First-principles data

When the point defect Br_i in rhodium aluminide (space group Pm-3m) (P_Br2 = 1 bar, solid solution only, compounds not considered) is calculated with r2SCAN (remark: not checked against measurements; the small cell strains the interstitial, raising its energy), the common logarithm of the equilibrium Br-to-host atom ratio in solid solution at 100 °C is -132.7, the common logarithm of the equilibrium Br-to-host atom ratio in solid solution at 400 °C is -75.5 and the common logarithm of the equilibrium Br-to-host atom ratio in solid solution at 800 °C is -48.9.
We ran RPBE on rescaled r²SCAN geometries on the point defect Br_i in tantalum (space group Im-3m) (in equilibrium with HBr and H2 at 1 bar each, compound phases excluded) (remark: not checked against measurements) and found that its common logarithm of the equilibrium Br-to-host atom ratio in solid solution at 100 °C is -69.4, its common logarithm of the equilibrium Br-to-host atom ratio in solid solution at 400 °C is -40.8 and its common logarithm of the equilibrium Br-to-host atom ratio in solid solution at 800 °C is -27.4.